At the transition-state theory on r2SCAN+rVV10 level, a single Mo adatom on Mo(110) with Zn in a quarter of its top layer (remark: not checked against measurements; the added element's arrangement is assumed; the prefactor is assumed, and may be tenfold off) shows an exchange frequency per pathway with a surface atom at 25 °C of 1.8e-08 s⁻¹, an exchange frequency per pathway with a surface atom at 100 °C of 0.00022 s⁻¹, an exchange frequency per pathway with a surface atom at 250 °C of 9.7 s⁻¹ and an exchange frequency per pathway with a surface atom at 400 °C of 3700 s⁻¹.
According to transition-state theory on r2SCAN+rVV10, a single Ir adatom on the Ir_0.75In_0.25 surface alloy on Ir(111) (alloyed in the top layer only) (remark: not checked against measurements; the added element's arrangement is assumed; the prefactor is assumed, and may be tenfold off) has an exchange frequency per pathway with a surface atom at 25 °C of 1.2e-08 s⁻¹, an exchange frequency per pathway with a surface atom at 100 °C of 0.00012 s⁻¹, an exchange frequency per pathway with a surface atom at 250 °C of 4.8 s⁻¹ and an exchange frequency per pathway with a surface atom at 400 °C of 1700 s⁻¹.